Compound, Case, Functional, Remark, ¹⁷O quadrupole coupling constant (C_Q) [MHz], EFG asymmetry parameter η
amorphous In-Zn oxide (In:Zn = 1:3), "O atom (of a hydroxyl; neighbours Zn at 2.00 Å (which has 3 O), Zn at 2.02 Å (5 O), In at 2.16 Å (6 O); H at 1.010 Å; 1.01 Å from the defect) at interstitial H (charge -1; as a hydroxyl; nearest metals Zn at 2.3 Å, Zn at 2.4 Å, In at 2.7 Å, Zn at 2.7 Å and Zn at 2.8 Å)", r2SCAN, "such values missed their lab check; a learned potential made the glass; it may ionize in a larger cell; metals trap two of the electrons, and in HSE06 such forms are almost never as stable as charge +1", -3.81, 0.58